DFT results

amorphous InGaZnO4, O atom (bonded to 3 Ga; to 1 In and 2 Ga without the defect; 3.70 Å from the defect) at an O vacancy holding one H (charge -1; as H on metal; the missing O was bonded to 3 In and 1 Ga; nearest metals Ga at 1.5 Å, Zn at 1.9 Å, Ga at 2.2 Å, Zn at 3.2 Å and Ga at 3.3 Å) / HSE06 on r2SCAN geometries (remark: such values missed their lab check; a learned potential made the glass; metals trap two of the electrons, and in HSE06 such forms are almost never as stable as charge +1) / C_Q(¹⁷O): 4.65 MHz
a-In–Ga–Zn–O with cation ratio In:Ga:Zn = 1:3:2, O atom (bonded to 1 In, 1 Ga and 1 Zn at 1.86 to 2.32 Å), sample 2, generated by quenching, no defect introduced / r2SCAN meta-GGA (remark: such values missed their lab check; a learned potential made the glass) / C_Q(¹⁷O): -2.56 MHz / EFG asymmetry parameter η: 0.58
a-In–Ga–Zn–O with cation ratio In:Ga:Zn = 1:3:6, O atom (bonded to 1 Ga and 3 Zn at 1.88 to 2.05 Å), sample 2, generated by quenching, no defect introduced / r2SCAN with semicore states (remark: such values missed their lab check; a learned potential made the glass) / C_Q(¹⁷O): 3.01 MHz
a-In–Ga–Zn–O with cation ratio In:Ga:Zn = 4:2:3, O atom (bonded to 2 In and 1 Zn; to 3 In and 1 Zn without the defect; 2.50 Å from the defect) at interstitial H (charge +1; as a hydroxyl; nearest metals Zn at 2.3 Å, Zn at 2.6 Å, Zn at 2.7 Å, In at 2.8 Å and In at 2.8 Å) / r2SCAN meta-GGA (remark: such values missed their lab check; a learned potential made the glass) / C_Q(¹⁷O): -1.88 MHz / EFG asymmetry parameter η: 0.84